Ga2Te3 (I41md), -1.5% biaxial strain in the (001) plane by GGA-PBEsol (remark: without LO-TO splitting) => highest optical phonon frequency at Γ 256 cm⁻¹
Ag2Al7 (P-31m) by EAM (force field) => stiffness matrix element C44 25.14 GPa, Poisson's ratio (Voigt–Reuss–Hill average) 0.367, polycrystalline longitudinal sound velocity 5.410 km/s, transverse elastic wave velocity in the polycrystal 2.477 km/s, θD^el 325.4 K
YInN2 (I41/amd) by PET-OMAD-S+D3(BJ) (machine-learned potential) => V/N 13.2 Å^3/atom
Ti3W3Ge2Si (P-62m) by HISS => V/N 15.1 Å^3/atom
AlNbO4 (Cmmm), +1.5% [100] uniaxial strain by GGA-PBEsol => elastic strain energy 3.842 meV atom⁻¹, tension-positive uniaxial stress 8.326 GPa
Ru2Ga3 (I4/mmm) by GGA-PBEsol => average DOS within approximately ±0.2 eV of the Fermi level 0.454 states/eV per atom, G_Hill 73.20 GPa, Hill Young's modulus EH 194.8 GPa, stiffness matrix element C11 310.7 GPa, stiffness matrix element C12 146.8 GPa, stiffness matrix element C13 130.8 GPa
MoSiB4 (P6/mmm) by rSCAN => V/N 8.8 Å^3/atom
LaMnGe (P4/nmm) by PBEsol+DMFT => highest long-lived on-site d-electron moment in the paramagnetic (PM) phase 2.512 Bohr magnetons, max. d-shell μ_inst 2.986 Bohr magnetons
NbAs2 (C2/m), +1.5% biaxial strain in the (001) plane by r2SCAN meta-GGA => lowest zone-center optical phonon frequency (negative if imaginary) 132.5 cm⁻¹
SnSi3 (R3m), +0.8% biaxial strain in the (0001) plane by r2SCAN meta-GGA => strain along the (0001) plane normal -0.321 %
CsSiH2 (C2) by PET-OMAD-S (machine-learned potential) => G_Hill 3.60 GPa, Hill Young's modulus EH 9.48 GPa, highest zone-center phonon frequency of the computed cell 1859 cm⁻¹, Poisson's ratio (Voigt–Reuss–Hill average) 0.315, polycrystalline longitudinal sound velocity 2.266 km/s, transverse elastic wave velocity in the polycrystal 1.177 km/s
Hf2TiVN (P4/mmm), lattice parameters set to Hf2TiTaN values by PBEsol+DMFT => highest long-lived on-site d-electron moment in the paramagnetic (PM) phase 1.323 Bohr magnetons, max. d-shell μ_inst 2.327 Bohr magnetons, quasiparticle mass renormalisation 1.883
Ti2N2O (I4/mmm), lattice parameters set to Zr2N2O values by PET-MAD-S 1.6 (machine-learned potential) => lowest zone-center optical phonon frequency (negative if imaginary) 121.0 cm⁻¹
TaRhCoCu (F-43m) by OFR2 => average DOS within approximately ±0.2 eV of the Fermi level 0.291 states/eV per atom, avg. Fermi velocity vF 4.066 10⁵ m/s
TiTaCoAl5 (P4/mmm), on the lattice of TiTaNbAl5 by r2SCAN+rVV10 => average DOS within approximately ±0.2 eV of the Fermi level 0.483 states/eV per atom, spin polarisation of the electronic states near the Fermi level -12.33 %, largest atomic spin magnetic moment 2.127 Bohr magnetons
MgZn3Se4 (Pm) by vdW-DF3-opt1 => V/N 23.1 Å^3/atom
γ-Ni2SiO4, -1.5% (111) biaxial strain by PBEsol+DMFT => theoretical band gap Eg 5.55 eV
BeAl2Te3Se (P1), -3% [100] uniaxial strain by GGA-PBEsol => static k value 10.2
Si3GeS6Se2 (P1) by HSE06+D3(BJ) => incompressibility 18 GPa
BaCaZnAs2 (Cmc21) by GGA-PBEsol => directionally averaged hole effective mass (harmonic mean) 0.249 m_0, highest zone-center phonon frequency of the computed cell 247.2 cm⁻¹
Hf2Nb2CN3 (Pmmm) by GGA-PBEsol => V/N 11.1 Å^3/atom
Ti3Al (I4/mmm), lattice parameters set to Ti3In values by r2SCAN+D3(BJ)-ATM => average DOS within approximately ±0.2 eV of the Fermi level 0.988 states/eV per atom, avg. Fermi velocity vF 2.214 10⁵ m/s
AuInAg2 (P4mm), lattice parameters set to AuInSn2 values by HSE06 hybrid DFT => theoretical band gap Eg 0.00 eV
Co3Al2Ge2 (Immm) by GGA-PBEsol => average DOS within approximately ±0.2 eV of the Fermi level 0.472 states/eV per atom